Simulation summary

rev-vdW-DF2 gives tetragonal Au$_{2}$BaGaGe (#119) (remark: without LO-TO splitting) an ω$_{max}$(Γ) of 176 cm^-1.